Crystal	System	Functional	Remark	Si 3p character of the added electron's orbital in the dissociated anion [%]	Excess-electron orbital RMS radius, dissociated anion [Å]
gaseous SiH2(PMe3)	name: dihydrido(trimethylphosphine)silicon	ωB97M-V//ωB97X-D3(BJ)	the ion is at best metastable	98	2.0